Simulation summary

RPBE-D3//r2SCAN+rVV10 run on CH₄ adsorbed on OH-terminated amorphous InGaZnO₄ (6.9 OH nm⁻²), coverage 0.86 per nm², intact (remark: not checked against measurements; one small patch, and a learned potential made the glass; the surface is metastable, as it has a lower form) finished: binding energy to the surface (negative if bound) = -0.34 eV